Calculated properties

At the r2SCAN+rVV10//rev-vdW-DF2 level, H transfer from adsorbed NH3 to the Ni/Si-terminated NiSi(010) surface (unit cell with b < a < c) to give NH2* and H* (remark: the same calculation in rev-vdW-DF2 missed its lab check) shows an activation energy from the adsorbed reactant of 0.62 eV and a transition-state energy referenced to the vapor-phase reactant of -0.69 eV. According to rev-vdW-DF2//r2SCAN+rVV10, the reaction O-H* + Ru(PhEt)(Et-chd) → O-Ru(PhEt)(Et-chd·H)* (Ru(PhEt)(Et-chd) = (1-ethyl-1,4-cyclohexadiene)(ethylbenzene)ruthenium) on a-SiO2 with an OH site density of 4.1 sites/nm² (supercell area of 1.45 nm²) (remark: r2SCAN+rVV10 missed its lab check on barriers; a higher saddle may lie on the way; a lower path may exist; an approximate top, which may be no true saddle; one patch of a glass that a learned potential made; the slab has a lower form) has a transition-state energy relative to the separated reactants of -0.64 eV. At the r2SCAN ΔSCF on r2SCAN+rVV10 geometries level, an O atom (in C6H18HfN3O3; bonded to 2 O) of the adsorbed product of the step O-Hf(NMe2)3* + O3 → O-Hf(NMe2)2(NMeCH2-OOOH)* (earlier: Hf(NMe2)4 binds at O-H and loses NMe2 as HNMe2) on hydroxylated (-111) surface of monoclinic HfO2 with 2.3 terminal and 2.3 bridging OH groups per nm² (coverage = 0.76/nm2) (remark: not checked against measurements; the product may have lower forms) shows an initial-state part of the O 1s shift (relative to O bonded to 2 O in gaseous O3) of -4.58 eV. At the r2SCAN on r2SCAN+rVV10 geometries level, an N atom (in NH2; bonded to 2 H, and to O of the surface; accepting an H bond from O) of reacted NH (turned into NH2 (with H from the slab, on O)) on hydroxylated alpha-phase Al2O3 (0001) with 15.3 × 10¹⁴ bridging OH groups per cm² (coverage = 0.73/nm2) (remark: other products may be lower) shows a N Bader charge (ground state) of -0.64 e, a final-state partial charge on N from Bader analysis, including the charge of the core hole of -0.77 e and a gain in QTAIM electron population of the adsorbate due to the core hole (exaggerates the charge transfer) of 0.55.